At the r2SCAN with HSE06 band edges level, an yttrium vacancy (V$_{\mathrm{Y}}$) in Y$_2$WO$_6$ (yttrium oxytungstate) (P2$_1$2$_1$2$_1$, orthorhombic) (4a site, fractional coordinates 0.02, 0.1, 0.47, growth limit where the defect forms most readily) shows a formation energy with Fermi level in mid gap of 2.73 eV.
At the HSE06 level, Sc on Si's site next to Sc on Si's site in 4H-SiC (P63mc) shows a binding energy (positive if they attract) (Sc_Si(0) + Sc_Si(0) → Sc_Si–Sc_Si(0)) of -0.02 eV, a binding energy (positive if they attract) (Sc_Si(-1) + Sc_Si(0) → Sc_Si–Sc_Si(-1)) of -0.03 eV and a binding energy (positive if they attract) (Sc_Si(-1) + Sc_Si(-1) → Sc_Si–Sc_Si(-2)) of -0.48 eV.